We ran r²SCAN with semicore states on a Zn atom (bonded to 3 O at 1.89 to 1.92 Å) in amorphous In-Zn oxide (In:Zn = 1:5) (defect-free, quenched sample 3) (remark: such values missed their lab check; a learned potential made the glass) and found that its ⁶⁷Zn NMR quadrupolar coupling parameter C_Q is 55.2 MHz.